Simulation summary

DFT-PBE gives Ga2NP in R3m a D(E) averaged from about 0.2 eV below to about 0.2 eV above E_F of 0.084 states/eV per atom. DFT-PBEsol gives rocksalt scandium monophosphide in Fm-3m (at 16 GPa) a room-temperature resistivity of 8.2 μΩ cm.